Zn<sub>3</sub>SiGe<sub>2</sub>S<sub>9</sub>, isolated sheet by PBEsol (remark: doubtful: the cell and its end members may not have kept one structure) -> mixing energy relative to isostructural ZnSiS<sub>3</sub> and ZnGeS<sub>3</sub> sheets -13.98 meV atom⁻¹